Computed values

RPBE ΔSCF on r2SCAN+rVV10 geometries gives a surface Ti atom (bonded to 8 Si, and to N of the adsorbate; 0.1 Å above the adsorbate-free surface's top heavy atom; one of 2 alike) beside intact adsorbed Ti(NMe2)4 on bare C54-TiSi2(001) (coverage 0.64 per nm²) (remark: its lab check passed, but had no case like this; the thin slab distorts; the surface is metastable, as it has a lower form; partly dissociated, with a bond stretched by over 18%) a Ti 2p3/2 BE shift from the substrate signal of 0.76 eV.
DD-r2SCAN gives Al on N's site in wurtzite AlN [P63mc] (net spin 3 μB at charge +1 and 2 μB at charge 0) (remark: the carrier changes its orbital on the way; such barriers missed their lab check, and real ones can be far lower) a Marcus electron-capture barrier, q = +1 of 0.94 eV.
r2SCAN+rVV10 predicts that one Ar atom in glassy SiO_x at x = 1.5 (Si<sub>44</sub>O<sub>66</sub> structural model) (at one cell's bottleneck, in a ring of 6 Si and 6 O atoms, centred 1.95 Å from the nearest atom of the undisturbed glass, closest contact Ar to O 2.48 Å, at the transition state) (remark: the glass is a bond-switching model) has an atoms-in-molecules (AIM) charge on argon of -0.01 e, a maximum host-atom displacement of 0.57 Å and a host strain energy of 0.83 eV.
ωB97M-V/C-PCM//B3LYP-D4 predicts that the Sc-N bond-breaking step in wet etching of ScN (modeled by the ScF<sub>2</sub>(H<sub>2</sub>O)-NHSc(OH)<sub>2</sub>(H<sub>2</sub>O) cluster) by liquid water (model with 3 extra explicit waters, bond hydrolysis in pure water) (remark: this method missed its lab check; the metal has fewer neighbors than in many solids, so may react far more easily than its film; the metal may hold too few waters; ωB97M-V's barriers on metals are below measured ones; forms with a further bridge, which can be much lower, were left out) has a Gibbs free energy barrier at 25 °C (largest rise from the reactants or any preceding minimum) of 41.0 kJ mol⁻¹ and a log₁₀(k<sub>TST</sub>/s⁻¹) per bond (pure H₂O, 25 °C) of 5.6.
optB88-vdW//rev-vdW-DF2 gives the dissociation of adsorbed CH<sub>2</sub>N into adsorbed CH<sub>2</sub> and N on the Si/Ti-terminated Ti<sub>5</sub>Si<sub>3</sub>(0001) surface (remark: the same calculation in rev-vdW-DF2 missed its lab check; the program warned about an electronic state) a transition-state energy relative to the adsorbed reactant of 1.00 eV.
r2SCAN+rVV10//rev-vdW-DF2 predicts that the reaction Zr(CH3O)(MeCp)(CH3)* → Zr(CH3O)(CH3)* + (MeCp)* on Al-terminated D023-ZrAl3(110) (remark: the same calculation in rev-vdW-DF2 missed its lab check; the barrier may be too low, as DFT didn't follow the whole path; a much lower path may exist) has a transition-state energy relative to the adsorbed reactant of 1.57 eV.
r2SCAN predicts that a pair made of interstitial hydrogen and a tellurium-site vacancy in zinc-blende cadmium(II) telluride [F-43m] (charge +1, atom: Cd with 3 Te at 2.76 Å, 3.5 Å from the defect) has a Cd Bader charge q (ground state) of 0.57 e and a change in Cd Bader charge relative to the perfect crystal of -0.03 e.
PBEsol on HSE06 geometries gives indium on the tin site in rutile tin(IV) oxide [P4<sub>2</sub>/mnm] (charge 0, spin 1/2, about Cs symmetry, nucleus: In with 6 O at 2.09 to 2.29 Å, part of the defect, 2.29 Å from the atom with the most spin) (remark: the isotropic part lacks core polarization) a Fermi contact hyperfine parameter a of ¹¹⁵In of -52.0 MHz and an anisotropic ¹¹⁵In hyperfine interaction constant b (A∥ = a + 2b) of -1.00 MHz.
r2SCAN+rVV10 gives the reaction SiCl3* → SiCl2* + Cl* (decomposition of an adsorbed fragment; the group's Cl moves to a surface Ge atom that is two bonds from its site, and its Si atom bonds to a surface Ge atom that is two bonds from its site) at the two atoms of one dimer (Ge-SiCl3 and Ge-Cl) on (001)-(2×1) surface of Ge, clean away from the reaction site (2.56 nm² simulation cell) (remark: a state with two lone dangling bonds may have a lower, spin-polarized form) a formed Cl-Ge bond length in the final state (FS) of 2.19 Å and a formed Si-Ge bond length in the final state (FS) of 2.46 Å.
BEEF-vdW on rescaled rev-vdW-DF2 geometries predicts that one S_N substitutional defect at 0.8 Å depth under the ε-TaN(10-11) surface with N termination (optimized geometry has S off its nominal site) (remark: the same calculation in rev-vdW-DF2 missed its lab check on pure metals) has a substitution energy (S taken from gaseous H2S minus H2, N returned to gaseous NH3 minus 3/2 H2) of -0.69 eV and an E<sub>segr</sub> from a like site at 4.8 Å depth to this site (negative if exothermic) of -3.40 eV.
PBEsol ΔSCF on r2SCAN+rVV10 geometries gives a Cl atom (bonded to 3 Ir of the surface) of the adsorbed product of the step MoCl5 → MoCl4* + Cl* on clean (111) surface of iridium (surface concentration Γ = 0.98 nm⁻²) (remark: not checked against measurements; the product may have lower forms) a BE(Cl 2p3/2) + Φ(adsorbate-free surface) − BE(Cl 2p3/2, Cl bonded to H in HCl gas) of -2.94 eV.
HSE06 gives interstitial ruthenium in ordered AlSb<sub>0.5</sub>As<sub>0.5</sub> [P-4m2] (chemically ordered alloy) (remark: a lower state may be missing; spin-orbit coupling matters here, and is left out; less sure for a partly filled d or f shell; a charge may not be stable; this method missed its lab check) a (2+/+) double donor level above the valence band of 0.13 eV and a (2+/+) double donor level below the conduction band of 1.21 eV.